First-principles data

The adsorbed product of the step O-H* + ZrCp(NMe2)3 → O-Zr(C5H5)(NMe2)2* + HNMe2 on hydroxylated α-Al2O3 (0001) facet with bridge-bonded OH at a surface concentration of 15.3/nm² (θ = 0.73 nm⁻²) was studied in r²SCAN on r²SCAN+rVV10 geometries (remark: the product may have lower forms), where its ΔE_vac relative to the adsorbate-free surface equals 0.62 eV.

Reacted Al(NMe2)3 (turned into C6H19AlN3 (with H from the slab, on O)) on hydroxylated α-cristobalite SiO2(101) (single silanols, 4.9 OH/nm²) (θ = 0.61 nm⁻²) was studied in r²SCAN on r²SCAN+rVV10 geometries (remark: other products may be lower), where its ΔE_vac relative to the adsorbate-free surface equals -0.83 eV.

Intact adsorbed CO2 on pristine surface of amorphous InGaZnO4 (θ = 0.86 nm⁻²) was studied in r²SCAN on r²SCAN+rVV10 geometries (remark: one small patch, and a learned potential made the glass; a bond of the surface opens), where its ΔE_vac relative to the adsorbate-free surface equals 0.17 eV.

Reacted GaMe3 (split into C2H6Ga (on Si) and CH3 (on Si)) on H/Si(100)-(2×1) (1 ML, one H per dimer atom) (θ = 0.85 nm⁻²) was studied in r²SCAN on r²SCAN+rVV10 geometries (remark: other products may be lower), where its ΔE_vac relative to the adsorbate-free surface equals -0.37 eV.

Reacted NH (turned into H3N2 (with NH2 from the slab, on Si)) on NH2- and NH-covered beta-phase Si3N4(0001) (6.0 and 6.0 per nm², respectively) (θ = 0.67 nm⁻²) was studied in r²SCAN on r²SCAN+rVV10 geometries (remark: other products may be lower), where its ΔE_vac relative to the adsorbate-free surface equals -0.02 eV.